DFT results

crystal, symmetry, case, theory, remark, result
vanadium ditelluride, "P-6m2, hexagonal", "antimony dopant on a tellurium site (site 1 of 4), dopant: Sb, 12.5%", PBEsol+DMFT, -, highest long-lived on-site d-electron moment in the paramagnetic (PM) phase 1.284 Bohr magnetons; highest instantaneous on-site magnetic moment of the d electrons 2.251 Bohr magnetons
V5BGe3, P63/mcm, "Pb substituting for Ge, 16.7% Pb", DFT-LDA, -, density of states within about 0.4 eV of the Fermi energy 0.807 states/eV per atom
ordered Sr4.5Ca0.5Si3, "C2/m, monoclinic", "scandium dopant on a strontium site (4-fold site), 1/18 substitution", r2SCAN meta-GGA, -, density of states within about 0.4 eV of the Fermi energy 0.291 states/eV per atom
MgLaNi2P2, P-3m1, -, r2SCAN meta-GGA, -, a-axis length 3.975 Å; lattice parameter c 7.019 Å
LuHOSe, P21/m, "(100) surface, 15.2 Å film", N12-SX, -, EA 2.3 eV
I5K2Mn, "I4mm, tetragonal", "neutral vacant iodine site (1-fold site), simulation box of 32 atoms", GAM, -, computed largest spacing between adjacent energy levels near the Fermi level 0.585 eV; computed E_LUMO − E_HOMO 0.000 eV
Y2Rh5P2, P4/mmm, "Te substituting for P, 1 in 8", DFT (PBEsol), doubtful: two programs disagree under PBEsol, substitutional energy 2.2 eV
SiV5(100), "Cmmm, orthorhombic", 8.1-Å-thick slab, HSE06 hybrid DFT, doubtful: it includes the strain energy of another functional's geometry, γ_surf 2.7 J/m²
AgAlBNaS4, "C2, monoclinic", -, HSE06+BSE, -, reflectance R at λ = 589 nm 18.47 %; refractive index at a wavelength of 589 nm 2.507
Ga4O8Si(110), "C2/m, monoclinic", 8.5-Å-thick slab, HSEsol, -, EA 4.6 eV
Co8Ge, "I4/mmm, tetragonal", "neutral germanium-on-cobalt antisite (next to 11 Co and 1 Ge), simulation box of 27 atoms", r2SCAN+rVV10, -, density of states within about 0.4 eV of the Fermi energy 0.830 states/eV per atom; electron spin polarization in an energy window around EF -61.70 %; net μ_spin per cell 39.69 Bohr magnetons; maximum site-projected spin moment 1.875 Bohr magnetons
CoY3(001), "Pnma, orthorhombic", 6.2-Å-thick slab, r2SCAN meta-GGA, -, density of states within about 0.2 eV of the Fermi energy 1.169 states/eV per atom
MgS3Te3Zn5, "P3m1, trigonal", "neutral vacant zinc site (site 1 of 5), simulation box of 36 atoms", vdW-DF-cx, doubtful, net μ_spin per cell 0.244 Bohr magnetons; maximum site-projected spin moment 0.063 Bohr magnetons
Bi2SiSnTe6, "P31m, trigonal", -, r2SCAN+rVV10, -, "direction-averaged hole mass mh (harmonic mean) 0.363 mₑ; E_mix (ref. SnBiTe3 and SiBiTe3, both P-31m) 5.796 meV per atom"
HfSe2Te2Ti, "Cm, monoclinic", "ultrathin sheet, 2 layers thick", DFT-LDA, -, computed band-gap energy 0.0 eV
CuPt2, "P3m1, trigonal", "manganese dopant on a copper site (next to 3 Cu and 9 Pt), 1/12 substitution", HSE06 hybrid DFT, -, density of states within about 0.4 eV of the Fermi energy 0.507 states/eV per atom; electron spin polarization in an energy window around EF 0.05 %; net μ_spin per cell 4.915 Bohr magnetons; maximum site-projected spin moment 4.421 Bohr magnetons
Ta4AlSi, I422, "(100) surface, 6.2 Å film", DFT-LDA, -, work function φ 3.9 eV
AgCr2S4, "C2/m, monoclinic", -, PET-OMat-S (machine-learned potential), -, lowest zone-center optical phonon frequency (negative if imaginary) 49.04 1/cm
Hg3Se2Te3Zn2(010), "Cm, monoclinic", 6.5-Å-thick slab, PBEsol+D3(BJ), -, EA 3.9 eV
Mo3Se7TeV, "Cm, monoclinic", -, HSE06+D3(BJ), -, computed band-gap energy 0.0 eV
V3W, "P4/mmm, tetragonal", "neutral vacant tungsten site, 32-atom cell, W-rich growth conditions", MACE-MPA-0 (machine-learned potential), -, formation energy 3.3 eV
VCo3, Pm-3m, "Rh substituting for Co, 1 in 24", DFT-LDA, -, density of states within about 0.4 eV of the Fermi energy 1.051 states/eV per atom
RbScGaF7, Amm2, -, DFT (PBEsol), -, me* 0.64 mₑ
Nb2MoWSe8, Pm, -, LAK, doubtful: it includes the strain energy of another functional's geometry, "E_mix (ref. NbMoSe4 and NbWSe4, both R3m) -2.092 meV per atom"
ordered Mg0.75Zn0.25O, "Cm, monoclinic", "sodium dopant on a magnesium site (site 1 of 3), 1/12 substitution", DFT-LDA, doubtful: it includes the strain energy of another functional's geometry, substitutional energy 4.7 eV
Ba2Sb4Sn2Sr, "C2/m, monoclinic", "silicon dopant on an antimony site (7-fold site), 1/16 substitution", HSE06 hybrid DFT, -, density of states within about 0.4 eV of the Fermi energy 0.187 states/eV per atom
Mo8V(110), "I4/mmm, tetragonal", 13.2-Å-thick slab, DFT (PBEsol), -, density of states within about 0.2 eV of the Fermi energy 0.735 states/eV per atom
ordered Zr3In0.75Ga0.25, "P4/mmm, tetragonal", "neutral vacant indium site (site 2 of 2), simulation box of 32 atoms", DFT-LDA, -, density of states within about 0.4 eV of the Fermi energy 1.029 states/eV per atom
ordered Sn0.25Ge0.75, "Pmm2, orthorhombic", -, r2SCAN meta-GGA, -, formation enthalpy 0.1 eV/atom
AuKTe2, "P4/mbm, tetragonal", "arsenic dopant on a tellurium site, 1/16 substitution", r2SCAN meta-GGA, -, net μ_spin per cell 0.999 Bohr magnetons; maximum site-projected spin moment 0.356 Bohr magnetons
CoNi, P-6m2, -, DFT (PBEsol), -, volume 10 Å³/atom
C4MoTiZr2, "P-1, triclinic", "germanium dopant on a carbon site (next to 2 Mo, 1 Ti and 3 Zr), 1/16 substitution", HSE06 hybrid DFT, -, substitutional energy 2.3 eV